AM05 gives Cs2TeF4Cl2 [I4/mmm] a calculated E_gap of 3.30 eV.
r2SCAN predicts that Sn2ZrO6 [P-31m, No. 162] (on the lattice of ZrGe2O6) has a ⟨d_NN⟩ of 1.980 Å and a mean distance d_avg of the 6 nearest atoms from the Sn site of 1.975 Å.
r²SCAN+D3(BJ)+SOC predicts that InCuCl4 [I-4, No. 82] has a heat of formation of -1.09 eV/atom.
PBEsol gives AlB2PAs2 [Imm2, No. 44] (+3.6% uniaxial strain along [010]) a volume per atom of 16.0 Å³/atom.
r²SCAN+SOC gives AlTiSi [Cmcm, No. 63] a heat of formation of -0.51 eV/atom.
PBEsol+DMFT gives Co2ZrAs2 [I4/mmm, No. 139] a long-time d-shell moment in the paramagnet (maximum over sites) of 0.343 μ_B, a max. instantaneous d moment of 1.366 μ_B and a quasiparticle mass enhancement of 1.591.
PBEsol+U gives MgZn2O3 [I-4m2] (-1% biaxial strain in the (001) plane) an E(ε) − E(0) of 0.873 meV atom⁻¹ and an average in-plane stress (tensile positive) of -1.135 GPa.
PBEsol gives Al6AsP2Sb3 [C2/m, No. 12] (remark: without LO-TO splitting) a top zone-centre optical mode of 307 1/cm.